amorphous HfO2 with 6.7 OH per 100 Å² of surface, reaction O-H* + HfCp2Cl2 → O-Hf(C5H5)2Cl* + HCl (HfCp2Cl2 = dichlorobis(cyclopentadienyl)hafnium) at a full inhibitor layer of butanethiol (bound by BuSH + OH* → C4H9S* + H2O; 3.3 per nm²), cell footprint 1.19 nm² | r2SCAN+rVV10 (remark: not checked against measurements; a surface atom is drawn up, over an unknown barrier; one patch of a glass that a learned potential made) | overall reaction energy, separated reactants to separated products: 1.32 eV
a-In–Ga–Zn–O with cation ratio In:Ga:Zn = 4:2:3, In atom (bonded to 5 O at 2.03 to 2.22 Å), defect-free, melt-quenched sample 5 | r2SCAN with semicore states (remark: such values missed their lab check, which had only other elements; a learned potential made the glass) | ¹¹⁵In nuclear quadrupole coupling constant (C_Q): 336 MHz